DFT results

wurtzite GaN (P63mc), B–vacancy defect pair (B_Ga–V_Ga), charge -2, spin 1/2, about C1 symmetry, nucleus: Ga with 4 N at 1.93 to 2.00 Å, 2.0 Å from the atom with the most spin by r2SCAN on HSE06 geometries (remark: the isotropic part lacks core polarization; in a test radical the isotropic part was over 25% off the all-electron value) => isotropic ⁶⁹Ga hyperfine coupling a -98.1 MHz, axial ⁶⁹Ga hyperfine coupling b (A∥ = a + 2b) -3.27 MHz